Simulation summary

| crystal | space group | system | theory | remark | result |
|---|---|---|---|---|---|
| C2HgN2 | I-42d | at 6 GPa | r²SCAN+D3(BJ) | - | average electron effective mass 1.02 m0 |
| TaCo3Al2 | P4/mmm | - | r²SCAN-L | doubtful: it includes the strain energy of another functional's geometry | E_f -0.44 eV/atom |